DFT results

DFT-PBEsol run on cadmium aluminate [P-42m, No. 111] finished: electron effective mass = 0.33 electron masses
DFT-r2SCAN run on Be2Cd2Se3S [Cm] finished: electron effective mass = 0.20 electron masses
DFT (LDA) run on CdHg2S2Se [C2] finished: electron effective mass = 0.62 electron masses
BLYP run on magnesium selenate [I-4, No. 82] finished: electron effective mass = 0.68 electron masses